DFT results

According to HSE06, Sc-site Y (Y_Sc) (next to 4 As and 2 Se) in Sc5As2Se2 (Cmce) (1/20 substitution) has a DOS within ~0.4 eV of E_F of 0.573 states/eV per atom.
According to r2SCAN, Ge5Si (C2) has a lattice constant a of 8.340 Å, a b lattice parameter of 8.352 Å and a c-axis lattice parameter of 7.042 Å.
According to TM, a neutral Nb-on-Y antisite in Y2TiNbGe2 (P-4m2) (24-atom cell, from the pure elements) (remark: doubtful: it includes the strain energy of another functional's geometry) has an E_form of 1.4 eV.
According to PBEsol, the (010) face of Sr-Zn-Ga compound SrZnGa (Imm2) (11.3 Å slab) has a specific surface energy of 0.9 J/m2.
According to PBEsol, SrCaSn (F-43m) has a ΔH_f of -0.6 eV per atom.
At the r2SCAN+SOC level, the Ga3Al2P3Sb2(11-20) surface (R3m) (8.1 Å slab) (remark: doubtful: it includes the strain energy of another functional's geometry) shows a specific surface energy of 0.6 J/m2.
At the vdW-DF3-opt1 level, the Ta-V-Mo compound Ta3V2Mo3 (Immm) shows a theoretical energy band gap of 0.0 eV.
At the PBEsol level, the (110) face of Mg-La-Cu-Zn compound MgLaCuZn (F-43m) (7.3 Å slab) shows a specific surface energy of 1.0 J/m2.
At the r2SCAN level, P substituting for O in CaSc2O4 (I41/amd) (1 in 16) shows a lattice constant a of 6.495 Å, a c-axis lattice parameter of 9.176 Å, a ⟨d⟩ from the doped site to its 4 NNs of 2.646 Å and a relative variation of the volume per atom of 2.801 %.
At the MVS level, a neutral Ga vacancy (V_Ga) (site 2 of 2) in GaAlBP3 (Cm) (periodic cell with 36 atoms) shows a theoretical largest energy gap near the Fermi level of 1.018 eV and a theoretical E_gap (HOMO-LUMO) of 0.000 eV.
At the LDA level, neutral N in an interstitial position (N_i) in vanadium nickel selenide (VNi3Se4) (P-43m) (periodic cell with 32 atoms) shows a DOS within ~0.4 eV of E_F of 0.745 states/eV per atom.
According to HSE06, S-site Te (Te_S) (site 1 of 3) in a sheet of ordered PtS1.5Se0.5 (16.7% Te doping) (remark: doubtful) has an ionization potential of 5.9 eV.